DFT results

Within LDA, orthorhombic BaSrZn4AlSn3 (space group I2_12_12_1) (remark: doubtful: it includes the strain energy of another functional's geometry) is found to have a mixing energy relative to Ba2Zn4AlSn3 and Sr2Zn4AlSn3 in the P-4m2 structure of 3.467 meV/atom.